Simulation summary

r2SCAN + Landauer transport run on hcp Ru(0001) / 2 atomic planes of hcp Ti(0001) / hcp Ru(0001) junction, listed from the bottom up, matched at 16:13:16 surface cells, strained by up to 1.5%, each crystal's close-packed rows turned from the last one's by 14° then 14° (remark: this method missed its lab check on sharp joins of pure metals; an idealized interface; a layer is distorted or partly rebuilt) finished: RA product = 1.07 fΩ m², R̄ = 64.2 %, Landauer conductance divided by cross-sectional area = 0.6022 ×10¹⁵ S/m²
r2SCAN with a full core hole run on am-InGaZnO4, O atom (neighbours Zn at 1.88 Å (which has 3 O), Zn at 1.98 Å (4 O), Zn at 2.05 Å (4 O), Zn at 2.12 Å (4 O); 2.34 Å from the defect) at an O vacancy (charge +2; the missing O was bonded to 2 In and 2 Zn; nearest metals Zn at 2.2 Å, In at 2.3 Å, In at 2.4 Å, Zn at 2.5 Å and Zn at 3.4 Å) (remark: such values missed their lab check; a learned potential made the glass) finished: E_onset(with defect) − E_onset(without defect) for the same atom's O K-edge absorption = -0.10 eV, defect-induced shift of the same atom's O K-edge absorption centroid = -0.40 eV
HISS run on model 2 of the a-SiO2/a-InGaZnO4 interface with a nearby O vacancy and added H, 1.7 Å into the amorphous SiO2 from interface 1 (remark: one site in one model; a metastable level in HSE06; the passivant doesn't stay bonded at the defect; includes a wider rearrangement of the stack; an unsure charge correction; the same calculation in HSE06 missed its lab check) finished: (+3/+2) charge transition level above the VBM of amorphous InGaZnO4 = 3.15 eV
r2SCAN+rVV10 run on SiO2(101) surface in the α-cristobalite phase with a silanol number of 4.9 OH/nm² (single silanols), etch step (*O)3Si(CH3) + HCl(g) → (*O)3SiCl + CH4(g) (HCl replacing CH3), 1.63 nm² cell (remark: this method missed its lab check on barriers) finished: E_a (from the adsorbed state) = 1.94 eV, E_TS (relative to separated reactants) = 1.54 eV, energy barrier for the back reaction from the adsorbed product complex = 2.54 eV
B2GP-PLYP-D3(BJ)//ωB97X-D3(BJ) run on dipolar dissociation (DD) channel e⁻ + PtOF → F⁻ + [PtO]⁺ + e⁻ (gas phase) (remark: not checked against measurements; a ground state's spin is unsure) finished: 0 K thermochemical limit for the reaction = 10.45 eV
r2SCAN run on Cu (Fm-3m), substitutional-interstitial W-B pair (W on the Cu site), 108-site supercell, 4.12 Å apart, sharing 1 host neighbour, B beside 6 Cu (remark: not checked against measurements; the lone B has another site of nearly the same energy) finished: binding energy of the complex (positive if association is favoured) = 0.011 eV
r2SCAN on HSE06 geometries run on β-Si3N4 (P63/m), Ti_i defect, charge 0, spin 1, about Ci symmetry, nucleus: Si with 4 N at 1.74 to 1.76 Å, 2.71 Å from the atom with the most spin, mean of 2 alike (remark: this charge is never the stable one) finished: atomic spin population (Voronoi partitioning) = -0.022 electrons
r2SCAN+rVV10//rev-vdW-DF2 run on an adlayer of CH3 on Si-terminated tetragonal WSi2(112), 1.24 nm² cell (remark: not checked against measurements; the surface itself rearranges; may be far too high, as forms that rebuild the surface were set aside) finished: adsorption energy per adsorbate averaged over the adlayer, 10.5 per square nanometre, negative if bound = -1.85 eV